Simulation summary

At the GGA-PBE level, Ga2Al3As2Sb3 (Cm, no. 8) shows an a-axis length of 22.21 Å, a lattice parameter b of 4.273 Å, a lattice constant c of 6.006 Å, a density of 4.451 g cm⁻³, a mean nearest-neighbor separation of 2.564 Å and a lattice parameter β (conventional cell) of 105.7 deg.
At the GGA-PBEsol level, Sb substituting for S in zinc-blende ZnS (F-43m) (1 in 16) shows an a-axis length of 5.401 Å, a mean distance between the dopant and its 4 nearest neighbours of 2.526 Å and a relative change in volume per atom of 2.438 %.
According to GGA-PBE, MnFe2 (Cmmm, no. 65) has an a-axis length of 2.799 Å, a lattice parameter b of 3.977 Å, a lattice constant c of 12.08 Å, a density of 8.232 g cm⁻³, a mean nearest-neighbor separation of 2.431 Å and a minimum distance between any two atoms of 2.431 Å.
At the r²SCAN level, the O_N defect (site 1 of 3) in In2Al2N3As (Pm, no. 6) (x_O = 8.33%) shows an a-axis length of 5.564 Å, a lattice parameter b of 3.544 Å, a lattice constant c of 6.304 Å, a mean distance between the dopant and its 2 nearest neighbours of 1.809 Å and a relative change in volume per atom of 0.918 %.
At the GGA-PBEsol level, P substituting for As in MoAs (I41md) (under +0.5% of biaxial strain in the (001) plane, 5.56% P) shows an a-axis length of 3.343 Å, a lattice constant c of 11.38 Å, a mean distance between the dopant and its 6 nearest neighbours of 2.473 Å and a relative change in volume per atom of -0.463 %.
At the PBE+D3(BJ) level, Sn2PtSSe5 (Cm, no. 8) shows an a-axis length of 6.514 Å, a lattice parameter b of 11.31 Å, a lattice constant c of 5.808 Å and a lattice parameter β (conventional cell) of 91.39 deg.
At the GGA-PBE level, the Pb_Sn defect (10-fold site) in PtAuSn4 (R-3m, no. 166) (1 out of 16) shows an a-axis length of 4.729 Å, a lattice constant c of 23.16 Å, a mean distance between the dopant and its 10 nearest neighbours of 3.183 Å and a relative change in volume per atom of 0.734 %.
According to GGA-PBEsol, SiGe7 (P3m1, no. 156) has an a-axis length of 3.982 Å and a lattice constant c of 13.04 Å.